| Formula | Symmetry | Functional | Computed min. direct gap [eV] | Computed energy gap including spin-orbit interaction [eV] | Computed minimum vertical band gap in the presence of SOC [eV] |
|---|---|---|---|---|---|
| YNbIr2Sb2 | Pmn21 | hybrid DFT (HSE06) | 1.69 | 1.09 | 1.59 |